DFT results

Task: estimate the DFT (r2SCAN) result for monoclinic NbCaBa$_{2}$O$_{6}$(0 1 0) surface in No. 12 (5.9 Å film).
Answer: mean nearest-neighbour distance 2.144 Å, film thickness measured between the outermost atomic centers 5.004 Å and smallest interatomic separation 1.858 Å

Task: estimate the hybrid DFT (HSE06) result for a neutral O self-interstitial (O$_{\mathrm{i}}$) in monoclinic Hf$_{3}$GeO$_{8}$ in No. 10 (24-atom cell, from the pure elements) (remark: doubtful: it includes the strain energy of another functional's geometry).
Answer: formation enthalpy 1.38 eV

Task: estimate the DFT-PBEsol result for tetragonal Ag$_{2}$Pd$_{9}$Cr in No. 123 (remark: not the ground state).
Answer: DOS within ~0.4 eV of E$_{F}$ 1.135 states/eV per atom, spin polarisation in the vicinity of the Fermi level 23.20 % and maximum site-projected spin moment 2.682 μB

Q: What does DFT (r2SCAN) give for Ag incorporated on the Rh sublattice (Ag$_{\mathrm{Rh}}$) (9-fold site) in hexagonal SnRhZr in No. 190 (1 in 12)?
A: The DOS within ~0.4 eV of E$_{F}$ is 0.377 states/eV per atom.

Q: What does rVV10 give for Er incorporated on the W sublattice (Er$_{\mathrm{W}}$) in 2H-WS$_{2}$ in No. 194 (1 in 8)?
A: The theoretical widest gap in the density of states around E$_{F}$ is 0.236 eV and the theoretical electronic gap between occupied and empty levels is 0.000 eV.
When undoped WS2 (2H, P63/mmc) is measured, the band gap is 1.35 eV (bulk).

Q: What does vdW-DF3-opt1 give for rhombohedral Cu$_{2}$Ni$_{2}$Ru(10-11) surface in No. 166 (8.8 Å film)?
A: The E$_{vac}$ − E$_{F}$ is 4.97 eV.

Q: What does DFT (r2SCAN) give for a neutral Sb monovacancy (V$_{\mathrm{Sb}}$) (next to 2 Fe and 8 Ti) in monoclinic FeTi$_{10}$Sb$_{5}$ in No. 5 (32-atom cell) (remark: doubtful)?
A: The mean outward relaxation of the nearest neighbours around the defect is -0.187 Å and the maximum host-atom displacement Δr$_{max}$ is 0.241 Å.

Task: estimate the DFT (r2SCAN) result for Bi incorporated on the Ti sublattice (Bi$_{\mathrm{Ti}}$) (site 2 of 2) in orthorhombic Ti$_{3}$NTe in No. 63 (1 in 18).
Answer: DOS within ~0.4 eV of E$_{F}$ 0.609 states/eV per atom

Q: What does hybrid DFT (HSE06) give for a neutral Te self-interstitial (Te$_{\mathrm{i}}$) in monoclinic Sn$_{2}$Ge$_{3}$Te$_{5}$ in No. 8 (40-atom cell, from the pure elements) (remark: doubtful: it includes the strain energy of another functional's geometry)?
A: The formation enthalpy is 2.46 eV.

Q: What does hybrid DFT (HSE06) give for Sb incorporated on the Te sublattice (Sb$_{\mathrm{Te}}$) (site 3 of 4) in monoclinic ZnCd$_{6}$Se$_{3}$Te$_{4}$ in No. 8 (8.33% Sb)?
A: The theoretical widest gap in the density of states around E$_{F}$ is 0.937 eV and the theoretical electronic gap between occupied and empty levels is 0.000 eV.

Q: What does r2SCAN+rVV10 give for the (11-20) surface of InNiO3 in R3c (10.4 Å film) (remark: doubtful: it includes the strain energy of another functional's geometry)?
A: The specific surface energy is 1.57 J m⁻².

Task: estimate the DFT (r2SCAN) result for a neutral interstitial O atom (O$_{\mathrm{i}}$) in tetragonal CuZrSc$_{4}$ in No. 123 (24-atom cell).
Answer: DOS within ~0.4 eV of E$_{F}$ 1.123 states/eV per atom

Q: What does HSE06+D3(BJ) give for a sheet of Zr2Pt3Se10 in C2/m (2 layers)?
A: The ionization potential (IP) is 5.73 eV.

Q: What does DFT-PBEsol give for the (10-10) surface of ScPdGa in P-62m (18.9 Å film)?
A: The specific surface energy is 1.78 J m⁻².

Q: What does hybrid DFT (HSE06) give for Y substituting for Ti (13-fold site) in Ti2Fe3As2 in R3m (7.14% Y)?
A: The theoretical widest gap in the density of states around E$_{F}$ is 1.565 eV and the theoretical electronic gap between occupied and empty levels is 0.000 eV.

Task: estimate the DFT-PBEsol result for BaMgO2 in Pnma.
Answer: atomic volume 15.4 Å³/atom